Calculated properties

MgPb₃S₂SeTe (space group P1, triclinic) / Hartree-Fock (remark: doubtful: it includes the strain energy of another functional's geometry) / alloy formation enthalpy from the Cm parent compounds MgPb₃S₃Se and MgPb₃Te₃Se 41.79 meV/atom